Within HSE06, VCo3Al2 (space group P4/mmm) (+2.4% uniaxial strain along [001], other dimensions held) (remark: doubtful) is found to have a tension-positive uniaxial stress of 6.272 GPa.